Computed values

[MACE-MPA-0 (machine-learned potential)] C2SiW (P6_3mc, no. 186), (11-20)-oriented surface, 7.8 Å thick: surface energy = 2.19 J m-2
[DFT-PBE] Cd2SSe (P3m1), (11-20) surface, 6.4 Å film: surface energy = 0.28 J m-2
[r2SCAN+SOC] CGePb2 (R3m, no. 160), (11-20)-oriented surface, 4.9 Å thick (remark: doubtful: it includes the strain energy of another functional's geometry): surface energy = 0.67 J m-2
[DFT-PBE] Al4CuZn (I422, no. 97), (1 0 0)-oriented surface, 6.2 Å thick: surface energy = 0.91 J m-2
[PET-MAD-S 1.6 (machine-learned potential)] CuTi (P4/mmm, no. 123), (1 1 0)-oriented surface, 7.4 Å thick: surface energy = 1.92 J m-2
[MEAM (force field)] α′-CoFe, (1 1 0)-oriented surface, 9.9 Å thick: surface energy = 2.48 J m-2
[MACE-MPA-0 (machine-learned potential)] AgMg (Pm-3m, no. 221), (1 1 0)-oriented surface, 11.4 Å thick: surface energy = 0.78 J m-2
[SevenNet-0 (machine-learned potential)] O3Sc2 (P-3m1, no. 164), (11-20)-oriented surface, 10.1 Å thick: surface energy = 1.45 J m-2
[RPBE] Mn3Sn (P6_3/mmc, no. 194), (0001)-oriented surface, 4.2 Å thick (remark: doubtful: it includes the strain energy of another functional's geometry): surface energy = 1.20 J m-2
[DFT-PBE] N3VW2 (Amm2, no. 38), (0 1 0)-oriented surface, 5.7 Å thick: surface energy = 2.11 J m-2
[DFT-PBEsol] ordered In0.5Ga0.5P (P3m1, no. 156), (11-20)-oriented surface, 8.0 Å thick: surface energy = 0.62 J m-2
[DFT-PBE] BaSrF2I2 (P21/m), (010) surface, 6.8 Å film (remark: doubtful: it includes the strain energy of another functional's geometry): surface energy = 0.30 J m-2
[PET-OMAD-S (machine-learned potential)] C3NbTa2 (P-3m1, no. 164), (10-10)-oriented surface, 5.4 Å thick: surface energy = 3.66 J m-2
[PBE+D3(BJ)] BiNaSSe (R3m, no. 160), (11-20)-oriented surface, 8.2 Å thick (remark: doubtful: it includes the strain energy of another functional's geometry): surface energy = 0.61 J m-2
[PET-OMat-S (machine-learned potential)] Sr2LaTaAs4 (C2/m), (100) surface, 7.1 Å film: surface energy = 0.95 J m-2
[DFT-PBE] α-SSn, (0 1 0)-oriented surface, 8.1 Å thick: surface energy = 0.33 J m-2